Simulation summary

DD-PBE0 on HSE06 geometries run on HZO (Pc), defect pair of a Ga substitutional on Hf and a Ta substitutional on Hf, polar orthorhombic phase, Hf and Zr in alternate (001) planes, charge +1, spin 1/2, about C1 symmetry, nucleus: Hf with 7 O at 2.03 to 2.37 Å, 2.37 Å from the atom with the most spin (remark: a lower, rearranged state exists) finished: integrated spin magnetization in the atom's Voronoi volume = -0.009 electrons
r²SCAN on HSE06 geometries run on baddeleyite-type hafnium oxide, defect pair of an In substitutional on Hf and a Lu substitutional on Hf, charge -1, spin 1/2, about C1 symmetry, nucleus: Hf with 7 O at 2.05 to 2.21 Å, 2.1 Å from the atom with the most spin (remark: this charge is never the stable one) finished: integrated spin magnetization in the atom's Voronoi volume = -0.016 electrons
r²SCAN on HSE06 geometries run on diamond cubic Si (Fd-3m), C on Si's site next to Te on Si's site, charge +1, spin 1/2, about C3v symmetry, nucleus: Si with 4 Si at 2.36 Å, 9.24 Å from the atom with the most spin, mean of 3 alike (remark: sensitive to the k-mesh) finished: integrated spin magnetization in the atom's Voronoi volume = 0.003 electrons
HSE06 run on 4H-silicon carbide, defect pair of a Ge substitutional on Si and a vanadium substitutional on Si, 4H polytype, charge 0, spin 1/2, on the hexagonal site of Si and the quasi-cubic site of Si, about Cs symmetry, nucleus: Si with 4 C at 1.86 to 1.89 Å, 3.13 Å from the atom with the most spin, mean of 2 alike finished: integrated spin magnetization in the atom's Voronoi volume = 0.008 electrons, N_s↑ − N_s↓ in the atom's PAW sphere = 0.003 electrons, p-orbital spin population in the atom's PAW sphere = 0.004 electrons
HSE06 run on monoclinic zirconia (P21/c), defect pair of a Nb substitutional on Zr and an O vacancy, charge -2, spin 1/2, on the O site with 4 Zr at a mean 2.21 Å, about C1 symmetry, nucleus: Zr with 6 O at 2.02 to 2.35 Å, 3.13 Å from the atom with the most spin finished: integrated spin magnetization in the atom's Voronoi volume = -0.048 electrons, N_s↑ − N_s↓ in the atom's PAW sphere = -0.005 electrons, p-orbital spin population in the atom's PAW sphere = -0.001 electrons, integrated d spin density inside the atomic PAW sphere = -0.028 electrons
HSE06 run on wurtzite gallium nitride (P63mc), defect pair of a Li substitutional on Ga and a Si substitutional on Ga, charge 0, spin 1/2, about Cs symmetry, nucleus: Si with 4 N at 1.73 to 1.79 Å, part of the defect, 5.13 Å from the atom with the most spin finished: integrated spin magnetization in the atom's Voronoi volume = 0.000 electrons